| formula | space group | case | method | remark | surface energy [J/m2] |
|---|---|---|---|---|---|
| tetragonal As$_{2}$BaLi$_{2}$ | #139 | (100) surface plane, slab thickness = 9.0 Å | hybrid DFT (HSE06) | - | 0.82 |
| cubic AlNi$_{2}$V | #225 | (110) surface plane, slab thickness = 10.1 Å | DFT (LDA) | doubtful: it includes the strain energy of another functional's geometry | 2.28 |